r²SCAN gives an O atom (bonded to 2 In and 1 Ga; 3.34 Å from the defect) at an O vacancy (charge 0; the missing O was bonded to 1 In and 2 Ga; nearest metals Ga at 1.6 Å, In at 1.7 Å, Ga at 2.5 Å, Zn at 3.0 Å and Ga at 3.5 Å) in InGaZnO₄ in a low-density amorphous state at 5.53 g/cm³ (remark: such values missed their lab check; a learned potential made the glass) a C_Q (e²qQ/h) of ¹⁷O of 4.62 MHz and an EFG tensor asymmetry of 0.66.